DFT results

RbPaS$_{3}$ [Pm$\bar{3}$m, #221], V$_{\mathrm{Rb}}$ defect, growth conditions most conducive to defect formation
functional: r2SCAN+rVV10 with HSE06 band edges
remark: further charges may be stable
formation energy with Fermi level in mid gap: 0.92 eV

BaAl$_{2}$Te$_{4}$ [P4/nbm, #125], Te$_{\mathrm{Al}}$ defect, 2d site at (0.75, 0.25, 0.5), at the chemical potential limit giving the lowest defect formation energy
functional: r2SCAN+rVV10 with HSE06 band edges
formation energy with Fermi level in mid gap: 1.66 eV

MgO [Fm-3m], N on O's site next to Sc on Mg's site
functional: PBE0
transition level above valence band (+2/+1): 0.78 eV
transition level above valence band (+1/0): 1.90 eV

La$_{3}$NiWO$_{6}$S$_{3}$(11$\bar{2}$0) slab [P6$_{3}$/m, #176], top layer half a plane of La, then S
functional: r2SCAN meta-GGA
surface energy: 0.88 J/m²